Calculated properties

We ran r2SCAN+rVV10 on polar orthorhombic (Pca21) ZrO2 with Y on 3.12% of the cation sites and F on 1.56% of the anion sites (stress-free, one quasi-random Zr31YO63F cell, uniform polarization reversal with the polar and spacer layers swapping roles) (remark: this method missed its lab check; real films switch at far lower fields) and found that its Ec,int from the path's maximum slope, forward direction is 10.6 MV/cm and its Ec (intrinsic, max. path slope, backward) is 9.3 MV/cm.

We ran r²SCAN on the polar Pca2₁ phase of HfO2 with 6.25 cat.% Ca and 6.25 cat.% Mo (fully relaxed, one Hf28Ca2Mo2O64 SQS, uniform shift-across (SA) switching path through Pbcm, O passing through the cation planes) (remark: the same calculation in r2SCAN+rVV10 missed its lab check; real films switch at far lower fields) and found that its Ec,int from the path's maximum slope, forward direction is 18.7 MV/cm and its Ec (intrinsic, max. path slope, backward) is 17.5 MV/cm.